Calculations on Sn₂Ge₂SSe₃ (space group R3m) (under uniaxial strain of -0.75% in the [11-20] direction) with r²SCAN yield a calculated minimum direct band gap of 0.391 eV.
With r2SCAN+D3(BJ), we obtain for Ga₅P₂As₃ (space group Imm2) (remark: doubtful: it includes the strain energy of another functional's geometry) a formation energy of -0.47 eV/atom.
With GGA-PBEsol, we obtain for In₄GaP₃As₂ (space group R3m) an isotropic shear modulus μ (Hill approximation) of 31.16 GPa, a Young's modulus (Voigt–Reuss–Hill average) of 80.35 GPa, an elastic stiffness coefficient c11 of 109.1 GPa, an elastic stiffness coefficient c12 of 42.60 GPa, an elastic stiffness coefficient c13 of 36.32 GPa and an elastic stiffness coefficient c33 of 123.2 GPa.
With PET-OMAD-S (machine-learned potential), we obtain for Sc₄PSe₃ (space group Pm-3m) ((111) in-plane biaxial strain of -1%) (remark: without LO-TO splitting) a top zone-centre optical mode of 299 1/cm.